First-principles data

Q: What does PBEsol give for orthorhombic lead(II,IV) oxide (space group Pbam, No. 55) (at 9 GPa)?
A: The CBM effective mass is 0.52 m0.

Q: What does HSE06 give for post-aragonite calcium carbonate (remark: doubtful)?
A: The CBM effective mass is 3.54 m0.

Task: estimate the PBEsol result for NaAgI6 (space group P-1) (-0.75% biaxial strain in the (001) plane).
Answer: CBM effective mass 0.77 m0

Q: What does HSE06+D3 give for Bi2Te3 (space group P-3m1)?
A: The CBM effective mass is 0.13 m0.
Experiment gives Bi2Te3 (tetradymite, R-3m) an electron mass of 0.58 m_e (density-of-states).

Q: What does rVV10 give for rhombohedral C4Cl3CoO4Si (space group R3, No. 146)?
A: The CBM effective mass is 3.52 m0.

Task: estimate the PBEsol result for titanite-type CaGe2O5 (space group C2/c, No. 15).
Answer: CBM effective mass 0.34 m0

Task: estimate the rev-vdW-DF2 result for rhombohedral NbBiSn2O6 (space group R3, No. 146).
Answer: CBM effective mass 1.21 m0

Q: What does SG4 give for gamma-TeO2 (space group P212121) (+2% uniaxial strain along [001])?
A: The CBM effective mass is 0.59 m0.

Q: What does optB88-vdW give for Pb4CdS2Se3 (space group R-3m) (on the lattice of Pb4MgS2Se3) (remark: doubtful)?
A: The CBM effective mass is 0.14 m0.

Task: estimate the rev-vdW-DF2 result for PbCO3 (space group Pmmn) (at 8 GPa) (remark: doubtful: two programs disagree under rev-vdW-DF2).
Answer: CBM effective mass 1.28 m0

Task: estimate the GLLB-SC result for scheelite-type SrMoO4 (space group I41/a) (at 8 GPa).
Answer: CBM effective mass 3.54 m0

Q: What does PBEsol+D3(BJ) give for Cs2K4I5Br (space group Amm2) (+5.4% shear strain between [001] and [010])?
A: The CBM effective mass is 0.36 m0.

Task: estimate the rev-vdW-DF2 result for monoclinic Ga4Ge4Te3S (space group Pm, No. 6) (remark: doubtful: the gap is so narrow that the bands may be inverted).
Answer: CBM effective mass 0.11 m0

Task: estimate the HSE06 result for Zn4P6N12S (space group I-43m) (-4.5% uniaxial strain along [111], other dimensions held) (remark: doubtful: the result may have an error that comes from the set-up or the analysis).
Answer: CBM effective mass 0.69 m0

Task: estimate the LDA result for monoclinic IrTeBr (space group C2/m, No. 12).
Answer: CBM effective mass 0.39 m0

Q: What does optPBE-vdW give for alpha-mercury sulfide (at 2 GPa)?
A: The CBM effective mass is 0.72 m0.
When HgS (sphalerite, F-43m) at ambient pressure is measured, the electron mass is 0.045 m_e.

Q: What does PBEsol give for trigonal K2CaSe2 (space group P-3m1, No. 164)?
A: The CBM effective mass is 0.25 m0.

Q: What does HSE06+D3 give for trigonal GaAl3S4F4 (space group P3m1, No. 156)?
A: The CBM effective mass is 0.36 m0.

Q: What does PBEsol give for monoclinic Ga2ZnAg2S5 (space group Cm, No. 8)?
A: The CBM effective mass is 0.12 m0.

Task: estimate the PBEsol result for rhombohedral In2Sc2YN5 (space group R3m, No. 160).
Answer: CBM effective mass 0.35 m0

Task: estimate the PBEsol result for orthorhombic gallium vanadate (space group Pnc2, No. 30) (remark: doubtful).
Answer: CBM effective mass 1.98 m0

Q: What does LDA give for rhombohedral NiCaCl6 (space group R-3, No. 148)?
A: The CBM effective mass is 2.35 m0.

Q: What does r2SCAN give for orthorhombic Y4S3O4 (space group Amm2, No. 38) (at 4.5 GPa)?
A: The CBM effective mass is 0.37 m0.

Q: What does HSE06+D3(BJ) give for monoclinic C5H4I2OS2 (space group C2/c, No. 15)?
A: The CBM effective mass is 1.05 m0.

Q: What does r2SCAN give for orthorhombic Cd2HgSSe2 (space group Imm2, No. 44)?
A: The CBM effective mass is 0.06 m0.

Task: estimate the PBEsol result for Zn2OS (space group Pmmn).
Answer: CBM effective mass 0.21 m0

Task: estimate the rVV10 result for monoclinic C6H6S6 (space group P2_1/c, No. 14).
Answer: CBM effective mass 1.43 m0

Q: What does r2SCAN give for orthorhombic HgYCsSe3 (space group Cmcm, No. 63) (uniaxial strain ∥ [010]: -0.75%)?
A: The CBM effective mass is 0.27 m0.

Task: estimate the HSE06 result for orthorhombic BiYO2Se (space group Cmcm, No. 63).
Answer: CBM effective mass 0.56 m0

Q: What does r²SCAN+rVV10 give for tetragonal PICl6 (space group P-42_1m, No. 113)?
A: The CBM effective mass is 2.88 m0.

Q: What does rVV10 give for monoclinic C6H4BrNO3 (space group P2_1/c, No. 14) (at 1 GPa) (remark: doubtful)?
A: The CBM effective mass is 2.04 m0.

Task: estimate the r²SCAN+D4 result for rhombohedral ZnCaAsI (space group R-3m, No. 166) (sheared by +1.8% between the [1-100] and [0001] axes).
Answer: CBM effective mass 0.15 m0